With rev-vdW-DF2//r2SCAN+rVV10, we obtain for the reaction CoCp2 → Co(C5H5)* + C5H5* (CoCp2 = bis(cyclopentadienyl)cobalt) at a full inhibitor layer of acetylacetone (enol) (bound by Hacac → C5H7O2* + ½ H2; 2.7 per nm²) on pristine Co(0001) (1.47 nm² cell) (remark: not checked against measurements; a structure isn't fully relaxed; a surface atom is drawn up, over an unknown barrier; from a constrained structure, not a true saddle; the inhibitors move aside, over an unknown barrier) a saddle-point energy relative to the isolated reactants of 4.47 eV, a surface reaction barrier starting from the adsorbed state of 5.06 eV and a transition-state energy difference between the inhibited and uninhibited surfaces (inhibited − uninhibited, each at its best site) of 5.34 eV.

Calculations on the reaction O-H* + HfCl4 → O-HfCl3* + HCl at a full inhibitor layer of trimethoxy(phenyl)silane (bound by SiPh(OMe)3 + H* → SiC8H11O2* + CH4O; 2.1 per nm²) on amorphous SiO2 with 4.1 OH/nm² (1.45 nm² cell) with ωB97M-V//r2SCAN+rVV10 (remark: not checked against measurements; one patch of a glass that a learned potential made; the slab has a lower form) yield a saddle-point energy relative to the isolated reactants of -0.78 eV, a surface reaction barrier starting from the adsorbed state of 0.86 eV, a transition-state energy difference between the inhibited and uninhibited surfaces (inhibited − uninhibited, each at its best site) of -0.07 eV, an energy of the adsorbed products relative to the separated reactants of -1.13 eV and a ΔE_rxn (separated reactants → separated products) of -0.77 eV.

Calculations on the reaction [C3H8N]* + HfCl4 → Cl* + [C3H8N]HfCl3* at a full inhibitor layer of trimethylamine (bound by NMe3 → C3H8N* + ½ H2; 3.2 per nm²) on pristine Ru(0001) (1.57 nm² cell) with optB88-vdW//r2SCAN+rVV10 (remark: not checked against measurements; the top may be a constrained point on the way into the layer) yield a saddle-point energy relative to the isolated reactants of -0.18 eV.

With r2SCAN+rVV10, we obtain for the reaction N-H* + HfCl4 → N-HfCl3* + HCl at a full inhibitor layer of acetic acid (bound by AcOH + NH2* → C2H3O2* + NH3; 4.3 per nm²), less one molecule per cell, on NH2/NH-terminated amorphous Si3N4 (4.3 NH2/nm², 4.3 NH/nm²) (1.16 nm² cell) (remark: not checked against measurements; its edge-sharing tetrahedra may be unusually reactive; one patch of a glass that a learned potential made; the slab has a lower form) a saddle-point energy relative to the isolated reactants of -0.54 eV, a surface reaction barrier starting from the adsorbed state of 1.58 eV, a transition-state energy difference between the inhibited and uninhibited surfaces (inhibited − uninhibited, each at its best site) of 0.75 eV, an energy of the adsorbed products relative to the separated reactants of -0.70 eV and a ΔE_rxn (separated reactants → separated products) of -0.60 eV.